Crystal & Space group & Functional & Result \\
\hline
Ba1 Se4 Sn1 Sr2 & Cm, monoclinic & r2SCAN & density 4.78 g/cm³; cohesive energy 4.27 eV/atom \\
As2 Rb2 Te1 & P2$_{1}$, monoclinic & HSE06 & calculated band gap 1.71 eV \\
iron difluoride & Pbca, orthorhombic & PBE & calculated band gap 0.46 eV \\
F4 Mn1 Ni1 & P2/c, monoclinic & r2SCAN+U & calculated least direct gap 3.54 eV \\